## bare NiSi (010) substrate (Pnma axes, b < a, c), surface Ni atom (bonded to 4 Si, and to O of the adsorbate; level with the adsorbate-free surface's top heavy atom) beside reacted O3 (split into O (on Si) and 2 × O (on Ni and Si)), adsorbed at an areal density of 0.89/nm²
r2SCAN on r2SCAN+rVV10 geometries results
remark: the thin slab distorts; the surface is metastable, as it has a lower form; other products may be lower
Bader charge of Ni (ground state): -0.31 e
Bader charge of Ni (with the core hole, counting its charge): 0.08 e

## clean NiAl(110) surface, surface Ni atom (bonded to 6 Al and 4 Ni, and to C of the adsorbate; level with the adsorbate-free surface's top heavy atom) beside intact adsorbed hexafluoroacetylacetone (enol), adsorbed at an areal density of 1.08/nm²
r2SCAN on r2SCAN+rVV10 geometries results
Bader charge of Ni (ground state): -1.25 e
Bader charge of Ni (with the core hole, counting its charge): -0.55 e